We ran r2SCAN+rVV10 on IrGe2 in Fm-3m (remark: doubtful) and found that its mean Fermi velocity is 7.504 10⁵ m/s.
When tetragonal Tl2HgSiSe4 in I-42m is calculated with rev-vdW-DF2, the formation energy is -0.2 eV/atom.
When hexagonal YTeF in P63mc is calculated with PBEsol+D3(BJ), the formation energy is -2.5 eV/atom.
When tetragonal Sr4PbTeSe4 in I4/m is calculated with rev-vdW-DF2 (remark: doubtful: it includes the strain energy of another functional's geometry), the formation energy is -1.8 eV/atom.